crystal	symmetry	functional	result
F6 In1 Li1 Tl2	Fm-3m, cubic	r2SCAN	average partial charge on lithium by Bader partitioning 0.93 e; average partial charge on thallium by Bader partitioning 0.88 e; average partial charge on indium by Bader partitioning 2.16 e; average partial charge on fluorine by Bader partitioning -0.81 e
Ca1 Ga4 Rh2 Ru1	R-3m, rhombohedral	r2SCAN	average partial charge on calcium by Bader partitioning 1.41 e; average partial charge on ruthenium by Bader partitioning -0.59 e; average partial charge on rhodium by Bader partitioning -0.93 e; average partial charge on gallium by Bader partitioning 0.26 e
C17H8Br2O3	C2/c, monoclinic	r²SCAN+rVV10	average partial charge on carbon by Bader partitioning 0.16 e; average partial charge on hydrogen by Bader partitioning 0.11 e; average partial charge on oxygen by Bader partitioning -1.15 e; average partial charge on bromine by Bader partitioning -0.09 e
C17H18N2O2	P-1	r²SCAN+rVV10	average partial charge on carbon by Bader partitioning 0.24 e; average partial charge on hydrogen by Bader partitioning 0.06 e; average partial charge on oxygen by Bader partitioning -1.25 e; average partial charge on nitrogen by Bader partitioning -1.27 e
Na2 O6 Os1 Rb2	C2/m, monoclinic	r2SCAN	average partial charge on rubidium by Bader partitioning 0.87 e; average partial charge on sodium by Bader partitioning 0.88 e; average partial charge on osmium by Bader partitioning 2.97 e; average partial charge on oxygen by Bader partitioning -1.08 e
Ag1 Mn1 O2	C2/m, monoclinic	r²SCAN+U	average partial charge on silver by Bader partitioning 0.53 e; average partial charge on manganese by Bader partitioning 1.82 e; average partial charge on oxygen by Bader partitioning -1.18 e
Ga2 Pd1 Y1	Cmcm, orthorhombic	r2SCAN	average partial charge on yttrium by Bader partitioning 1.68 e; average partial charge on palladium by Bader partitioning -1.17 e; average partial charge on gallium by Bader partitioning -0.26 e
Al2 Pt3 Sc3	P6_3/mcm, hexagonal	r2SCAN	average partial charge on scandium by Bader partitioning 1.58 e; average partial charge on platinum by Bader partitioning -2.59 e; average partial charge on aluminum by Bader partitioning 1.51 e
F1 Nb3 O7	Pnma, orthorhombic	r2SCAN	average partial charge on niobium by Bader partitioning 2.91 e; average partial charge on oxygen by Bader partitioning -1.14 e; average partial charge on fluorine by Bader partitioning -0.77 e
As1 Mn1 Pd1 Pt4	P4/mmm, tetragonal	r2SCAN	average partial charge on manganese by Bader partitioning 1.12 e; average partial charge on palladium by Bader partitioning -0.13 e; average partial charge on platinum by Bader partitioning -0.36 e; average partial charge on arsenic by Bader partitioning 0.47 e
Ga1 Ir2 Mg1 Sc4	R-3m, rhombohedral	r2SCAN	average partial charge on scandium by Bader partitioning 1.51 e; average partial charge on magnesium by Bader partitioning 1.39 e; average partial charge on iridium by Bader partitioning -3.21 e; average partial charge on gallium by Bader partitioning -1.00 e
Al7 Au4 Mg3	C2/m, monoclinic	r2SCAN	average partial charge on magnesium by Bader partitioning 1.61 e; average partial charge on gold by Bader partitioning -3.25 e; average partial charge on aluminum by Bader partitioning 1.16 e
In1 La12 Ru6	Im-3, cubic	r2SCAN	average partial charge on lanthanum by Bader partitioning 0.90 e; average partial charge on ruthenium by Bader partitioning -1.47 e; average partial charge on indium by Bader partitioning -1.47 e
Sc1 Ti2 Zr2	P4/mbm, tetragonal	r2SCAN	average partial charge on scandium by Bader partitioning 1.30 e; average partial charge on zirconium by Bader partitioning 0.00 e; average partial charge on titanium by Bader partitioning -0.65 e
MgPd5Si	P4/mmm	r2SCAN	average partial charge on magnesium by Bader partitioning 1.62 e; average partial charge on palladium by Bader partitioning -0.53 e; average partial charge on silicon by Bader partitioning 1.03 e
C8H22I6N2Sn2	C2/c, monoclinic	r²SCAN+rVV10	average partial charge on nitrogen by Bader partitioning -1.11 e; average partial charge on hydrogen by Bader partitioning 0.14 e; average partial charge on tin by Bader partitioning 0.95 e; average partial charge on carbon by Bader partitioning 0.08 e; average partial charge on iodine by Bader partitioning -0.56 e
S4 Se2 W3	P-6m2, hexagonal	r²SCAN+rVV10	average partial charge on tungsten by Bader partitioning 1.36 e; average partial charge on selenium by Bader partitioning -0.56 e; average partial charge on sulfur by Bader partitioning -0.74 e
Cd1 O7 V3	Pnma, orthorhombic	r²SCAN+U	average partial charge on cadmium by Bader partitioning 1.44 e; average partial charge on vanadium by Bader partitioning 2.11 e; average partial charge on oxygen by Bader partitioning -1.11 e
In3 Zn3 Zr2	Pmmm, orthorhombic	r2SCAN	average partial charge on zirconium by Bader partitioning 1.23 e; average partial charge on zinc by Bader partitioning -0.41 e; average partial charge on indium by Bader partitioning -0.41 e
Co2 O6 Sr3	C2/m, monoclinic	r²SCAN+U	average partial charge on strontium by Bader partitioning 1.59 e; average partial charge on cobalt by Bader partitioning 1.58 e; average partial charge on oxygen by Bader partitioning -1.32 e
Fe1 Hf2 Pd1 Sb2	I-42d, tetragonal	r2SCAN	average partial charge on hafnium by Bader partitioning 1.57 e; average partial charge on iron by Bader partitioning -0.87 e; average partial charge on palladium by Bader partitioning -1.26 e; average partial charge on antimony by Bader partitioning -0.51 e
aluminate sodalite Sr4Al6O12S	-	r2SCAN	average partial charge on strontium by Bader partitioning 1.63 e; average partial charge on aluminum by Bader partitioning 2.57 e; average partial charge on oxygen by Bader partitioning -1.70 e; average partial charge on sulfur by Bader partitioning -1.55 e
Ca2 Ir3 Mn1	R-3m, rhombohedral	r2SCAN	average partial charge on calcium by Bader partitioning 1.35 e; average partial charge on manganese by Bader partitioning 0.62 e; average partial charge on iridium by Bader partitioning -1.10 e
CsScH2As2O8	P21/c	r2SCAN	average partial charge on cesium by Bader partitioning 0.91 e; average partial charge on scandium by Bader partitioning 2.20 e; average partial charge on hydrogen by Bader partitioning 0.64 e; average partial charge on arsenic by Bader partitioning 2.85 e; average partial charge on oxygen by Bader partitioning -1.26 e